formula	space group	case	theory	remark	result
zinc-blende ZnS	F-43m	P on S's site, net spin 0 μB at charge +1 and 1 μB at charge 0	HSE06	one vibration describes it poorly; from an extrapolated curve; such values missed their lab check	SHR in charge state +1, from the geometry of charge state 0 25
amorphous 3:1:1 indium-gallium-zinc oxide	-	In atom (bonded to 6 O; 2.66 Å from the defect) at interstitial H (charge +1; as a hydroxyl; nearest metals In at 2.5 Å, Ga at 2.6 Å, In at 2.7 Å, In at 2.7 Å and In at 2.7 Å)	r2SCAN	such values missed their lab check, which had only other elements; a learned potential made the glass	¹¹⁵In NQCC (C_Q) 155 MHz; asymmetry parameter of the nuclear quadrupole interaction 0.76
chlorine-doped 2H-MoSe2 (P63/mmc) at a doping level of 6.7×10²⁰ atoms/cm³ (2.08% Se-site substitution)	-	bulk layered material, dopants in the neutral charge state, periodically repeated, pristine-host r2SCAN+rVV10 cell, 3m point symmetry at the dopant site, without SOC	HSE06 on r2SCAN+rVV10 geometries	not checked against measurements; another form is close in energy, and other methods may prefer it; the conduction band edge is ill-defined	shift ΔE of the lowest CBM-derived majority-spin level upon doping -0.164 eV; lowest majority-spin CBM sublevel spectral weight 31 %; doping-induced shift of the second-lowest sublevel of the split conduction band edge (majority spin) -0.003 eV; majority-spin weight of the second-lowest level split from the CBM 67 %
beta-Si3N4	-	(P_Si–Ti_Si) defect complex, charge -2, spin 1/2, about C1 symmetry, nucleus: Si with 4 N at 1.67 to 1.77 Å, 2.96 Å from the atom with the most spin	DD-PBE0 on HSE06 geometries	the isotropic part lacks core polarization	²⁹Si Fermi contact term -21.4 MHz; A_dip(²⁹Si) (A∥ = A_iso + 2A_dip) -0.89 MHz
one cobalt adatom on a 1×1 commensurate rhenium overlayer two atomic layers thick on Ru(0001)	-	-	transition-state theory on PBEsol with r2SCAN+rVV10's prefactor	not checked against measurements; the added element's arrangement is assumed	surface-diffusion hop rate per path, lowest-barrier direction, 25 °C 2.7e+06 s⁻¹; surface-diffusion hop rate per path, lowest-barrier direction, 100 °C 4.3e+07 s⁻¹; surface-diffusion hop rate per path, lowest-barrier direction, 250 °C 1e+09 s⁻¹; surface-diffusion hop rate per path, lowest-barrier direction, 400 °C 5.9e+09 s⁻¹
the reaction CCCHCHCC* → CHCHCC* + C2* on Si/Ti-terminated Ti5Si3(0001)	-	-	harmonic transition-state theory on r2SCAN+rVV10//rev-vdW-DF2	the same calculation in rev-vdW-DF2 missed its lab check on barriers; run without spin, with rev-vdW-DF2's change with spin added; the program warned about an electronic state	log10 of the forward rate coefficient in s⁻¹ at 200 °C 1.1; log10 of the forward rate coefficient in s⁻¹ at 300 °C 3.2; log10 of the forward rate coefficient in s⁻¹ at 400 °C 4.7
4H-SiC	-	(Cl_C–F_i) defect complex, 4H polytype, charge +1, spin 1/2, on the hexagonal site of C, about C1 symmetry, nucleus: Si with 4 C at 1.87 to 1.90 Å, 3.15 Å from the atom with the most spin	DD-PBE0 on HSE06 geometries	the isotropic part lacks core polarization	²⁹Si Fermi contact term -25.1 MHz; A_dip(²⁹Si) (A∥ = A_iso + 2A_dip) -1.21 MHz
the reaction Rh(acac)(cod)* → Rh(CH3C(O)CHC(CH2)O)(cod)* + H* on Rh(211) precovered with 4.5 Si per nm²	-	1.78 nm² cell, acac: acetylacetonate, cod: 1,5-cyclooctadiene	r2SCAN+rVV10//rev-vdW-DF2	the same calculation in rev-vdW-DF2 missed its lab check on clean surfaces' barriers; the slab's lower magnetic state isn't used	reaction barrier measured from the adsorbed reactant 0.74 eV; TS energy vs. gas-phase reactant -3.28 eV
acid hydrolysis of the Si–N bond in the silicon nitride cluster model Si(OH)3-NHSiH3 by H3O⁺ in aqueous solution	-	microsolvated with 1 extra H2O, 1 mol·L⁻¹ etchant, associative (via adduct)	ωB97M-V/C-PCM//B3LYP-D4	this method missed its lab check; with so few waters the separated reactants lie too high, so the etchant seems too reactive	ΔG(separated reactants → reactant complex) at 25 °C -4.1 kJ mol⁻¹; ΔG of TS1 for Si-O bond formation at 25 °C with respect to the separate reactants -0.1 kJ mol⁻¹; ΔGIM relative to the sum of the isolated reactants (adduct intermediate, T = 25 °C) -4.3 kJ mol⁻¹; G(TS2) − G(separated reactants) for Si–N bond breaking with H transfer at 25 °C 15.4 kJ mol⁻¹; relative free energy of the product complex (PC) at 25 °C, with the sum of the isolated reactants set to zero -66.3 kJ mol⁻¹
(101)-oriented alpha-cristobalite SiO2 with 4.9 Q3 Si-OH surface sites per nm²	-	band of the O-H stretch of hydrogen-bonded OH bonded to Si (one mode per cell) at the reacting site before the step O-Hf(OMe)3* + H2S → O-Hf(OMe)2(SH)* + MeOH (earlier: Hf(OMe)4 monomer binds at O-H and loses OMe as MeOH), 1.6 nm² supercell	PBEsol	-	average length of the stretching bonds 0.996 angstrom
decomposition of surface-bound CCHCH2CHCCHCO to surface-bound CCHCH2CHCCHC and oxygen adatom on Pt(111)	-	-	harmonic transition-state theory on r2SCAN+rVV10//rev-vdW-DF2	the same calculation in rev-vdW-DF2 missed its lab check on barriers	log10 of the forward rate coefficient in s⁻¹ at 200 °C -15.9; log10 of the forward rate coefficient in s⁻¹ at 300 °C -10.9; log10 of the forward rate coefficient in s⁻¹ at 400 °C -7.4; log10 of the backward rate constant in site⁻¹ s⁻¹ at 300 °C and unit coverages -2.6
monoclinic ZrO2	P2_1/c, no. 14	(Cl_O–F_i) defect complex, charge -1, spin 1/2, on the O site with 3 Zr at a mean 2.09 Å, about C1 symmetry, nucleus: O with 4 Zr at 2.12 to 2.27 Å, 2.12 Å from the atom with the most spin	PBEsol on HSE06 geometries	-	¹⁷O hyperfine coupling (Axx + Ayy + Azz)/3 2.02 MHz; anisotropic ¹⁷O hyperfine coupling constant b (A∥ = a + 2b) -5.48 MHz; CQ(¹⁷O) -0.40 MHz; local spin population from Voronoi analysis 0.059 electrons
bare Ta(110)	-	reaction Br* + H* → HBr (ligand's removal by adsorbed hydrogen; following HBr → Br* + H*), 1.23 nm² cell	RPBE//r2SCAN+rVV10	not checked against measurements; no saddle was found	activation barrier 3.04 eV
the reaction Si3H8* → SiH3SiH2SiH2* + H* on Co/Si-terminated CoSi(100) precovered with 3.4 CH2CHCH2 per nm²	-	1.17 nm² cell	RPBE//rev-vdW-DF2	the layer rearranges into a higher form than its reference, and a lower one may exist; the clean surface's value is doubtful; the top lies below the separated reactants or products	transition-state destabilization relative to the clean surface, both energies referenced to the gas (positive = less stable) 2.32 eV
amorphous 3:2:1 indium-gallium-zinc oxide	-	O atom (neighbours Ga at 1.88 Å (which has 4 O), In at 2.09 Å (6 O), In at 2.28 Å (5 O)), quenched structure 5, no defects, broadening of 1 eV, energy axis shifted so the ZnO peak matches experiment	r2SCAN with half a core hole	not checked against measurements; a learned potential made the glass	cross section at the 1st of 3 maxima in the O K-edge NEXAFS spectrum 1.11 Mb; O K-edge XAS intensity at the top of peak 2 of 3 (as a cross section) 0.97 Mb; σ_peak (O K-edge XAS, peak 3 of 3) 0.36 Mb
wurtzite AlN	P6_3mc, no. 186	(Ca_Al–Mg_Al) defect complex, charge -1, spin 1/2, about Cs symmetry, nucleus: N with 4 Al at 1.86 to 1.91 Å, 2.8 Å from the atom with the most spin, mean of 2 alike	PBEsol on HSE06 geometries	-	isotropic hyperfine parameter A_iso of ¹⁴N 2.22 MHz; ¹⁴N dipolar HFCC A_dip (A∥ = A_iso + 2A_dip) 3.06 MHz; ¹⁴N NQCC 0.11 MHz; local spin population from Voronoi analysis 0.056 electrons